Calculated properties

compound  symmetry  case  theory  computed smallest direct gap [eV]  measured
In₄Se₃S  Cm  isolated sheet, N = 2 layers  TPSS  1.340  -
tetragonal WO3  P4/ncc  (100) surface, 5.3 Å film  PBEsol  2.774  bulk WO3 (P21/c): smallest direct gap = 3.5 eV (direct optical gap, photoelectrochemical)